Calculated properties

Ir(CH2CHCH2)* → Ir(CH2CHCH)* + H* on Ir(111) by optB88-vdW//rev-vdW-DF2 (remark: the same calculation in rev-vdW-DF2 missed its lab check) => activation barrier from the adsorbed reactant 0.98 eV